Simulation summary

Calculations on the Ni9CdInSnN3(0001) surface in P3m1 (slab: large) with r2SCAN yield an adsorption energy of H by r2SCAN of -1.27 eV.

Calculations on the (01-11) surface of Pt2B in P-3m1 (slab: large) with r2SCAN yield an adsorption energy of H by r2SCAN of -0.41 eV.

With r2SCAN, we obtain for the (001) surface of KBaNb5O9 in P4mm (slab: large) an adsorption energy of H by r2SCAN of 0.21 eV, an adsorption energy of S by r2SCAN of -0.90 eV and an adsorption energy of H less that of S by r2SCAN of 1.11 eV.

Calculations on the MoGeSi(001) surface in P4/nmm (slab: large) with r2SCAN yield an adsorption energy of H by r2SCAN of 0.03 eV, an adsorption energy of Cl by r2SCAN of -0.68 eV and an adsorption energy of H less that of Cl by r2SCAN of 0.71 eV.

Calculations on TaPd24Cu2Zn10Al11 in P-3m1 with r2SCAN yield an adsorption energy of H by r2SCAN of -0.44 eV, an adsorption energy of N by r2SCAN of -1.04 eV and an adsorption energy of H less that of N by r2SCAN of 0.59 eV.

With r2SCAN, we obtain for the Mo2N(001) surface in Cmcm (slab: large) an adsorption energy of H by r2SCAN of -0.76 eV, an adsorption energy of N by r2SCAN of -1.45 eV and an adsorption energy of H less that of N by r2SCAN of 0.69 eV.

Calculations on RhPt2P6 in Pbca (slab: large) with r2SCAN (remark: −0.64 eV and −0.60 eV on other faces) yield an adsorption energy of H by r2SCAN of -0.88 eV.

With r2SCAN, we obtain for the (112) surface of ThNiRhGa2 in P4/nmm an adsorption energy of H by r2SCAN of -0.75 eV, an adsorption energy of CH3 by r2SCAN of 0.32 eV and an adsorption energy of H less that of CH3 by r2SCAN of -1.08 eV.

Calculations on the Zn2Ga7As9(011) surface in Imm2 (slab: large) with r2SCAN yield an adsorption energy of H by r2SCAN of -0.37 eV, an adsorption energy of O by r2SCAN of 0.66 eV and an adsorption energy of H less that of O by r2SCAN of -1.04 eV.

With r2SCAN, we obtain for the AlB2(0001) surface in P6/mmm (slab: large) an adsorption energy of H by r2SCAN of -0.71 eV, an adsorption energy of S by r2SCAN of -2.34 eV and an adsorption energy of H less that of S by r2SCAN of 1.63 eV.

Calculations on the Ni4AuGa3(221) surface in Cmmm (slab: large) with r2SCAN yield an adsorption energy of H by r2SCAN of -0.45 eV, an adsorption energy of Cl by r2SCAN of -0.92 eV and an adsorption energy of H less that of Cl by r2SCAN of 0.46 eV.

Calculations on the CuAl2(001) surface in Fddd (slab: large) with r2SCAN yield an adsorption energy of H by r2SCAN of -0.34 eV, an adsorption energy of N by r2SCAN of -1.12 eV and an adsorption energy of H less that of N by r2SCAN of 0.78 eV.

Calculations on the Cu2V6O15(010) surface in P-1 with r2SCAN yield an adsorption energy of H by r2SCAN of -0.38 eV.

Calculations on the MoFe42Si13As2(001) surface in I4mm (slab: large) with r2SCAN yield an adsorption energy of H by r2SCAN of -0.41 eV, an adsorption energy of S by r2SCAN of -0.94 eV and an adsorption energy of H less that of S by r2SCAN of 0.53 eV.

Calculations on the (0001) surface of RhPt2Cu in R-3m (slab: large) with r2SCAN yield an adsorption energy of H by r2SCAN of -0.36 eV, an adsorption energy of OOH by r2SCAN of 4.32 eV and an adsorption energy of H less that of OOH by r2SCAN of -4.68 eV.

With r2SCAN, we obtain for the Li2Ta3N4(0001) surface in P63/mmc (slab: large) an adsorption energy of H by r2SCAN of 0.02 eV.